Simulation summary

Compound	Symmetry	Theory	Remark	Result
CsBeAsO4	Pna21	r2SCAN meta-GGA	-	average on-site force constant of Cs 42 N/m; average on-site force constant of Be 224 N/m; average on-site force constant of As 834 N/m; average on-site force constant of O 289 N/m
beta-AgBiSe2	-	r2SCAN meta-GGA	without LO-TO splitting	highest optical phonon frequency at Γ 156 cm-1